First-principles data

| Formula | Space group | Case | Method | Remark | Result |
|---|---|---|---|---|---|
| ferroelectric orthorhombic hafnium dioxide | - | fluorine–scandium defect pair (F(O)–Sc(Hf)), charge -1, spin 1/2, on the O site with 3 Hf at a mean 2.10 Å, about C1 symmetry, nucleus: Hf with 7 O at 2.05 to 2.23 Å, 3.41 Å from the atom with the most spin | r2SCAN on HSE06 geometries | hardly checked against measurements for such a metal; this charge is never the stable one; the electron may be partly the host's own; the orbital term is left out, and may be large; the isotropic part lacks core polarization | A_iso(¹⁷⁷Hf) 29.0 MHz; ¹⁷⁷Hf anisotropic hyperfine parameter b (A∥ = a + 2b) -0.87 MHz |
| a shorted capacitor of wurtzite Al0.67Sc0.33N (0001) between Mo(110) electrodes | - | 8 cation planes thick, ordered alloy with zigzag chains of the rarer cation, bcc Mo strained to fit the film, abrupt single-domain model, with Hf in place of all the outermost cations at its top interface | PBEsol on r2SCAN+rVV10 geometries | not checked against measurements | interface-averaged electron Schottky barrier in the up-polarized state minus that in the down-polarized state -0.24 eV; [E(P↑) − E(P↓)]/A -1.04 J/m^2 |
| Ga-doped rutile TiO2 with 2 Ga replacing Ti and 1 O vacancy per 8 formula units | - | pseudomorphic (110) film on RuO2, lowest-energy arrangement identified, space group P1, parent rutile axes, a ≤ b | LDA | not checked against measurements; for one orientation of the dopants; the film keeps a shear from its dopants' order | length of lattice vector a 4.453 Å; b 4.463 Å; unit cell parameter c 3.078 Å |
| Ti at the coincidence interface of Ir(111) with Ti(0001) | - | areal solute density 1/1.02 nm⁻², commensurate 16:13 surface cells, θ = 13.9°, ε(Ti) = 2.7%, 2.7% | RPBE | not checked against measurements; an idealized interface, with no sites tried inside the Ti; the interface's composition is only metastable | segregation energy at the most stable site, relative to a substitutional site in bulk Ir (negative = favorable segregation) 0.17 eV |
| reaction Mo((CH3)3CN)2(N(CH3)2)2* → Mo((CH3)3CN)2(N(CH3)2)* + N(CH3)2* on Mo(110) precovered with 14.3 Zn per nm² | - | 1.75 nm² of surface per periodic cell | harmonic transition-state theory on RPBE//rev-vdW-DF2 | DFT didn't follow the whole path; may be too fast, as any rise to the separated fragments isn't counted | log10 of the fraction of gas-phase collisions with the surface that lead to reaction at 300 °C -27.6 |
| gallium(III) phosphide (GaP) | - | magnesium–oxygen defect pair (Mg(Ga)–O(P)), charge -1, spin 1/2, about Cs symmetry, nucleus: Mg with 1 O at 2.00 Å and 3 P at 2.53 to 2.54 Å, part of the defect, 3.41 Å from the atom with the most spin | r2SCAN on HSE06 geometries | the isotropic part lacks core polarization | A_iso(²⁵Mg) -1.50 MHz; axial component b of the ²⁵Mg hyperfine tensor (A_∥ = A_iso + 2b) -0.37 MHz |
| bare Ni(111) surface | - | ordered monolayer of the phosphonic acid C11H25O3P (R-PO(OH)2 → RPO3H* + ½ H2, R = undecyl), molecules packed at 3.85 per nm², 1 to a cell | rev-vdW-DF2 | this kind of calculation missed its lab check; such tilts were far too large | tail-group tilt (from surface normal) 50 deg |
| 4H-silicon carbide | P63mc | boron–sulfur defect pair (B(Si)–S(C)), 4H host, defect with charge +1 and Cs point-group symmetry | PBEsol at r2SCAN's lattice | - | average B–C bond length over 3 bonds to the defect B 1.681 Å |
| protolysis of Rh(EtCp)(CO)2 with CH3CH2OH in the gas phase, yielding Rh(CH3CH2O)(CO)2 + EtCpH | - | EtCpH: 1-ethylcyclopentadiene | PW6B95-D3(BJ)//ωB97X-D3(BJ) | the same calculation in ωB97M-V missed its lab check on transition metals' reaction enthalpies | heat of reaction ΔH at 298 K 152.4 kJ/mol |
| near-interfacial V_O (H added) in GeO2/Ge(001) | - | 0.4 Å into the a-GeO2 from interface 1 | HISS | one site in one model; not checked against measurements | passivation reaction energy referenced to molecular H2 (E_F at Ge mid-gap, negative = exothermic) -0.27 eV |
| sinoite (disilicon dinitride oxide) | - | nitrogen–nitrogen defect pair (N(O)–N(O)), charge +1, spin 1/2, about Cs symmetry, nucleus: N with 1 N at 1.37 Å and 2 Si at 1.84 Å, part of the defect and with the most spin | r2SCAN on HSE06 geometries | in a test radical the isotropic part was over 25% off the all-electron value | ¹⁴N isotropic hyperfine coupling constant 33.6 MHz; ¹⁴N anisotropic hyperfine constant b (A∥ = a + 2b) 26.8 MHz |
| a-GeSe2 | - | reaction Ge-Se + NH3 → Ge-NH2 + H-Se of one molecule with one Ge-Se bond, at one 2.4 Å bond picked for a low product, with the attacked Ge bonded to 4 Se, and the leaving Se to 1 Se and 1 Ge at an angle of 108° to the bond | PBE0-D3(BJ) on r2SCAN+rVV10 geometries | the same calculation in r2SCAN+rVV10 missed its lab check on reaction energies; a learned potential made the glass | energy of reaction from the separated gas molecule and glass, negative when energetically favored 0.00 eV |
| reactant complex of the gas-phase protolysis WH2Cp2 + CH3CH2OH → WH(CH3CH2O)Cp2 + H2 | - | singlet state | ωB97X-D3(BJ) | - | S_rel (298 K, 1 bar, separated reactants as zero) -146.5 J/(mol K); Hirshfeld group charge Q of the atoms originating from the first reactant 0.07 e |
| bare InP(110) | - | Cl atom (in ClH2Si; bonded to Si) of reacted SiH2Cl2 (split into ClH2Si (on P) and Cl (on In)), coverage 0.68 per nm² | r2SCAN ΔSCF on r2SCAN+rVV10 geometries | its lab check passed, but had no case like this; other products may be lower | BE(Cl 2p3/2) relative to E_vac of the surface prior to adsorption (single-line experimental calibration) 204.91 eV |
| gallium(III) nitride (GaN) | - | arsenic–lithium defect pair (As(N)–Li(Ga)), charge 0, atom: As with 3 Ga at 2.34 to 2.35 Å, 1 Li at 2.39 Å and 3 N at 2.82 to 2.89 Å, part of the defect | r²SCAN | HSE06 may give another structure | ground-state q_Bader(As) -0.49 e |
| reaction Ir(MeCp)(chd)* → Ir(chd)* + (MeCp)* on Ir(211) precovered with 7.7 CO per nm² | - | 1.82 nm² cell, chd: 1,3-cyclohexadiene | harmonic transition-state theory on optB88-vdW//rev-vdW-DF2 | the same calculation in rev-vdW-DF2 missed its lab check on clean surfaces' barriers; an adsorbate's ring lies on the surface, and has nearly left its metal; may be too fast, as any rise to the separated fragments isn't counted | log10(k_f/s⁻¹) at 200 °C 11.6; log10(k_f/s⁻¹) at 300 °C 11.9; log10(k_f/s⁻¹) at 400 °C 12.1 |
| the reaction SiHF3* → SiF3* + H* on Co/Si-terminated CoSi2(110) | - | - | RPBE//rev-vdW-DF2 | it probably has a faster way to split | intrinsic activation energy of the surface step, from the adsorbed reactant 0.72 eV; transition-state energy relative to the gas-phase reactant 0.79 eV |
| C | Fd-3m | Co on C's site at the 30° Shockley partial, Burgers vector 1/6⟨112⟩, line along ⟨110⟩, glide plane (111), core structure: glide set, with its core atoms paired along the line, one defect per 10.1 Å of line | r²SCAN | - | nearest-neighbor distance of Co at the dislocation core, charge state -1 1.74 Å; Löwdin charge on Co at the dislocation core in charge state -1 0.81 e; separation between the most favourable binding site and the centre of the dislocation core in charge state -1 1.6 Å; Voronoi excess volume, before segregation, of its most favourable core site at charge -1 7.0 % |
| (111)-oriented bixbyite In2O3 with a bare surface | - | Cl atom (in Cl3Hf; bonded to Hf) of reacted HfCl4 (split into Cl3Hf (on In and O) and Cl (on In)), adsorbed at an areal density of 0.56/nm² | r2SCAN ΔSCF on r2SCAN+rVV10 geometries | not checked against measurements; other products may be lower | Cl 2p3/2 BE shift (reference: Cl attached to Hf in HfCl4 vapor) -2.48 eV; Cl 2p3/2 binding-energy shift excluding final-state relaxation, relative to Cl bound to Hf in gaseous HfCl4 -1.34 eV; screening contribution to the Cl 2p3/2 binding energy shift with respect to Cl bound to Hf in gaseous HfCl4 -1.14 eV |
| polar orthorhombic (Pca21) Hf0.5Zr0.5O2 with Sr on 6.25% of the cation sites and compensating vacancies on 3.12% of the O sites | - | clamped to the polar phase's (111) plane at -2% biaxial strain, in its own lowest orientation, one quasi-random Hf15Zr15Sr2O62 cell | r²SCAN | not checked against measurements | energy relative to the polar o-phase (Pca2_1) film 0.0 meV per formula unit |
| single palladium adatom at the B-type step edge, with its triangular microfacet, on titanium (0001) | - | - | transition-state theory on RPBE with PBEsol's prefactor | the same calculation in r2SCAN+rVV10 missed its lab check on barriers | rate constant k(25 °C) per path for terrace hops 1e+10 s⁻¹; rate constant k(100 °C) per path for terrace hops 3e+10 s⁻¹; rate constant k(250 °C) per path for terrace hops 1e+11 s⁻¹ |
| wurtzite AlN | P63mc | P on N's site, net spin 0 μB at charge +4 and 1 μB at charge +3 | r²SCAN | it has rearranged away from the named sites; the same atoms are lower as another defect; an unsure charge correction; one charge would lose its carrier to a band; such values missed their lab check | E(q = +3, R_eq of q = +4) − E(q = +3, R_eq of q = +3) 2.64 eV |
| zinc-blende GaAs | F-43m | Ga on As's site next to a vacancy of As, charge 0, spin 1/2, about C1 symmetry, nucleus: Ga with 4 Ga at 2.41 to 2.58 Å, part of the defect and with the most spin | r2SCAN on HSE06 geometries | the isotropic part lacks core polarization; in a test radical the isotropic part was over 25% off the all-electron value | isotropic hf interaction constant a of ⁶⁹Ga -79.6 MHz; ⁶⁹Ga anisotropic hyperfine parameter b (A∥ = a + 2b) 72.4 MHz |
| Cl-adsorbed Au(111) (θ = 4.6 Cl/nm², initially adsorbate-free surface) | - | simulation cell with a 0.87 nm² cross-section parallel to the surface | RPBE//r2SCAN+rVV10 | r2SCAN+rVV10 missed its lab check on level shifts | Φ 5.70 eV; ΔΦ relative to the unmodified surface 0.71 eV |
| a shorted capacitor of polar (Pca21) ZrO2 (111) between Ag(111) electrodes | - | 6 cation planes thick, fcc Ag strained to fit the film, abrupt single-domain model, polarization counted from cubic fluorite | r2SCAN+rVV10 | not checked against measurements; the electrode is strained by up to 6.2% | through-thickness electric field in the film (positive along P, negative against it) -3.2 MV/cm |
| Ge(100)-(2×1) with one OH and one H coadsorbed on each dimer in a non-alternating arrangement along the row | - | Xe atom (no bond to the surface) of reacted XeF2 (split into Xe (with no bond to the surface) and 2 × F (on Ge)), adsorbed at an areal density of 0.78/nm² | r2SCAN ΔSCF on r2SCAN+rVV10 geometries | not checked against measurements; other products may be lower | Xe 3d5/2 BE shift from Xe with 2 bonded F neighbors in XeF2 vapor -4.52 eV; initial-state contribution to the xenon 3d5/2 chemical shift from xenon with 2 bonded fluorine neighbours in XeF2 vapour -3.34 eV; screening term in ΔE_B(Xe 3d5/2) relative to Xe bound to 2 F in XeF2(g) -1.18 eV |
| CH3C(CH)O adsorbed on Al/Ru-terminated RuAl(110) | - | - | rev-vdW-DF2 | - | C–O bond length in the adsorbate 1.36 Å |
| β-Si3N4(0001) with 6.0 OH and 6.0 NH per nm² | - | band of the Si-O stretch of O bonded to Hf and Si (mixed with the Hf-O stretch of O bonded to Hf and Si; one mode per cell) at the reacting site after the step O-H* + HfCl4 → O-HfCl3* + HCl, 1.5 nm² cell | r2SCAN+rVV10 | the product may have lower forms | average length of the stretching bonds 1.637 Å; Cartesian force constant of the bonded pair projected onto the bond axis 20.9 eV/Å²; proportion of the band due to the named motion 63 % |
| wet chemical oxidation of the Si-Ge bond in SiGe (cluster model Si(OH)3-GeH3) by ClO⁻ in water | - | one-step oxidation, [etchant] = 1 M, 3 extra explicit H2O | PBE0-D3(BJ)/SMD//B3LYP-D4 | this method missed its lab check | free energy of the pre-reaction complex with respect to the isolated reactants at 25 °C 6.9 kJ/mol; Gibbs energy of the transition state relative to the separated reactants (Si-O forms, Ge-O forms, Si-Ge breaks and O-Cl breaks, 25 °C) 42.0 kJ/mol; product-complex free energy at 25 °C, referenced to the free reactants -426.4 kJ/mol |
| conversion of adsorbed TiF4 and adsorbed hydrogen into adsorbed TiF3 and adsorbed HF on Si/Ti-terminated Ti5Si3(0001) | - | - | harmonic transition-state theory on r2SCAN+rVV10//rev-vdW-DF2 | the same calculation in rev-vdW-DF2 missed its lab check on barriers; run without spin, with rev-vdW-DF2's change with spin added; the program warned about an electronic state | log10 of the forward reaction rate per site in s⁻¹ at unit coverages and 200 °C -18.2; log10 of the forward reaction rate per site in s⁻¹ at unit coverages and 300 °C -12.7; log10 of the forward reaction rate per site in s⁻¹ at unit coverages and 400 °C -8.9; base-10 logarithm of the per-site reverse rate constant in s⁻¹ at 300 °C and unit coverages 6.7 |
| Ge on Hf's site near the interface of monoclinic HfO2(001) on amorphous SiO2 | - | 0.5 Å into the monoclinic HfO2 from interface 2, at a site bonded to 7 O, Fermi level at the VBM of monoclinic HfO2, against Ge and hcp Hf | HISS | one site in one model; a hybrid's energy for a metal is a doubtful reference; not checked against measurements | ΔE_f, charge state +2 2.93 eV; ΔE_f, charge state 0 6.40 eV; ΔE_f, charge state -1 11.73 eV; ΔE_f, charge state -2 16.16 eV |
| decomposition of WBr5* to WBr4* + Br* over silicon-terminated tetragonal WSi2(112) with preadsorbed iodine (5.6 atoms/nm²) | - | 1.24 nm² of surface per periodic cell | harmonic transition-state theory on r2SCAN+rVV10//rev-vdW-DF2 | the same calculation in rev-vdW-DF2 missed its lab check on clean surfaces' barriers; the surface itself rearranges; the layer has a lower arrangement that the search missed; the layer rearranges into a higher form than its reference, and a lower one may exist; may include a further rebuilding of the surface; may be too fast, as any rise to the separated fragments isn't counted | log10(k_f/s⁻¹) at 200 °C 9.8; log10(k_f/s⁻¹) at 300 °C 10.2; log10(k_f/s⁻¹) at 400 °C 10.5 |